Calculated properties

DFT (r2SCAN) predicts that the Li-Ga compound LiGa2 in #194 has a net magnetization of 0.00 Bohr magnetons per atom.
DFT (r2SCAN) gives vanadium chromium iron antimonide (V7CrFe8Sb8) in #216 a net magnetization of 0.04 Bohr magnetons per atom.
DFT (r2SCAN) gives the Ca-Mg-Pd compound Ca7MgPd in #216 (remark: the magnetic order is undecided) a net magnetization of 0.04 Bohr magnetons per atom.
r²SCAN+rVV10 predicts that cadmium indium tin phosphide (CdIn2SnP4) in #82 has a net magnetization of 0.00 Bohr magnetons per atom.
DFT (r2SCAN) predicts that Ge1 N3 Ti4 in #194 has a net magnetization of 0.00 Bohr magnetons per atom.
DFT (r2SCAN) predicts that lithium rhenium carbide (LiReC) in #216 has a net magnetization of 0.00 Bohr magnetons per atom.
DFT (r2SCAN) gives Al2 O7 Si2 in #14 a net magnetization of 0.00 Bohr magnetons per atom.
DFT (r2SCAN) gives zirconium selenide (ZrSe) in #194 a net magnetization of 0.00 Bohr magnetons per atom.
DFT (r2SCAN) gives SrCaLuInTe4 in P2/m a net magnetization of 0.00 Bohr magnetons per atom.
DFT (r2SCAN) predicts that Ba7 Cd2 Hf4 O21 Zn4 in #12 has a net magnetization of 0.00 Bohr magnetons per atom.
DFT (r2SCAN) predicts that strontium nickel arsenide (SrNi3As3) in #200 has a net magnetization of 0.00 Bohr magnetons per atom.
hybrid DFT (HSE06) predicts that Zr7TiNb8O24N8 in P1 has a net magnetization of 0.00 Bohr magnetons per atom.
DFT (r2SCAN) predicts that Nb1 O10 Re1 Si1 Zr1 in #77 has a net magnetization of 0.00 Bohr magnetons per atom.
DFT (r2SCAN) predicts that Sb1 Te4 Y5 in #139 has a net magnetization of 0.00 Bohr magnetons per atom.
hybrid DFT (HSE06) gives magnesium zinc beryllium telluride (MgZn3Be4Te8) in #81 a net magnetization of 0.00 Bohr magnetons per atom.
DFT (r2SCAN) predicts that Li5Sc2Ti6C3 in R-3m (remark: the magnetic order is undecided) has a net magnetization of 0.06 Bohr magnetons per atom.
DFT (r2SCAN) gives scandium oxide (Sc2O) in #141 a net magnetization of 0.00 Bohr magnetons per atom.
DFT (r2SCAN) gives strontium nickel hydride (SrNiH3) in #194 (remark: the magnetic order is undecided) a net magnetization of 0.00 Bohr magnetons per atom.
DFT (r2SCAN) gives ordered Hf0.5Zr0.5Fe2 in #216 a net magnetization of 1.21 Bohr magnetons per atom.
DFT (r2SCAN) gives Mn2Al8C5 in R-3m a net magnetization of 0.00 Bohr magnetons per atom.
DFT (r2SCAN) gives ordered Ge0.9375Si0.0625 in #216 a net magnetization of 0.00 Bohr magnetons per atom.
DFT (r2SCAN) gives Na4RuGe in P4/nmm a net magnetization of 0.00 Bohr magnetons per atom.
r²SCAN+rVV10 predicts that Ag3Mg2AuGe2Te8 in P-4 has a net magnetization of 0.00 Bohr magnetons per atom.
DFT (r2SCAN) gives alpha-NaAlO2 in R-3m a net magnetization of 0.00 Bohr magnetons per atom.
DFT (r2SCAN) predicts that chromium titanium nitride (CrTiN2) in #63 has a net magnetization of 0.00 Bohr magnetons per atom.
DFT (r2SCAN) gives trimanganese silicide in #139 a net magnetization of 0.27 Bohr magnetons per atom.
DFT (r2SCAN) predicts that La4Ag3AuTe8 in P1 has a net magnetization of 0.00 Bohr magnetons per atom.
DFT (r2SCAN) predicts that Be11 N2 O22 Si7 in #1 has a net magnetization of 0.00 Bohr magnetons per atom.
DFT (r2SCAN) predicts that manganese aluminum carbide (MnAl4C2) in #12 has a net magnetization of 0.00 Bohr magnetons per atom.
r²SCAN+rVV10 gives KOsCl6 in R-3 a net magnetization of 0.00 Bohr magnetons per atom.
DFT (r2SCAN) predicts that pyrite-type SnO2 in Pa-3 has a net magnetization of 0.00 Bohr magnetons per atom.
hybrid DFT (HSE06) gives zinc pyrophosphate in #5 a net magnetization of 0.00 Bohr magnetons per atom.